DFT results

RhPt2 in P-3m1 | r2SCAN+rVV10 | density 18.53 g/cm³ | energy above competing phases 17 meV/atom | cohesive energy 6.03 eV/atom | states at Fermi level 1.27 per eV per atom
YHf3N2 in P63/mmc | LDA | density 11.64 g/cm³ | energy above competing phases 84 meV/atom | states at Fermi level 0.56 per eV per atom
orthorhombic germanium monosulfide | r2SCAN+D4 | density 4.09 g/cm³ | energy above competing phases 16 meV/atom; vs measured: density = 4.2 g/cm³ (orthorhombic, B16 type)
RbPbBr3 (rubidium lead bromide) in Cmcm | r2SCAN+rVV10 | density 5.00 g/cm³ | energy above competing phases 8 meV/atom | cohesive energy 3.13 eV/atom
Sc2ZrTlP2Se2 in R-3m | r²SCAN | density 5.72 g/cm³ | energy above competing phases 20 meV/atom | cohesive energy 4.98 eV/atom | states at Fermi level 0.19 per eV per atom
Mn2Pt5Cd3 in P4/mmm | r²SCAN | density 14.68 g/cm³ | energy above competing phases 0 meV/atom | cohesive energy 4.35 eV/atom | states at Fermi level 0.24 per eV per atom
Co8Ga7Ge5 in P3m1 | r²SCAN | density 8.27 g/cm³ | energy above competing phases 33 meV/atom | cohesive energy 3.98 eV/atom | states at Fermi level 0.52 per eV per atom
GdBi3O6 in C2/c | r²SCAN | density 8.09 g/cm³ | energy above competing phases 25 meV/atom | cohesive energy 4.69 eV/atom
Be9Zn3As4Te6 in C222 | r²SCAN | density 5.06 g/cm³ | energy above competing phases 66 meV/atom | cohesive energy 3.19 eV/atom
MgSi2C2 in R-3m | r²SCAN | density 3.09 g/cm³ | energy above competing phases 89 meV/atom | cohesive energy 5.41 eV/atom
ThRu3 in Cmcm | PBEsol | density 12.79 g/cm³ | energy above competing phases 142 meV/atom | states at Fermi level 0.86 per eV per atom
Ca7SnNb8F48 in P1 | r²SCAN | density 2.88 g/cm³ | energy above competing phases 45 meV/atom | cohesive energy 5.27 eV/atom
NaSr5Zn6O12 in Pm | r²SCAN | density 5.34 g/cm³ | energy above competing phases 33 meV/atom | cohesive energy 4.33 eV/atom | states at Fermi level 0.25 per eV per atom
CuV13Mo14O77 in P1 | r2SCAN+rVV10 | density 3.90 g/cm³ | energy above competing phases 112 meV/atom | cohesive energy 5.65 eV/atom
Li2MgGeSe4 in I-4 | r²SCAN | density 3.63 g/cm³ | energy above competing phases -5 meV/atom | cohesive energy 3.42 eV/atom; vs measured: Li2MgGeSe4 (orthorhombic): density = 3.686 g/cm³ (single crystal, 153 K, calculated from X-ray cell)
NaHoO2 in R-3m | r²SCAN | density 6.74 g/cm³ | energy above competing phases 8 meV/atom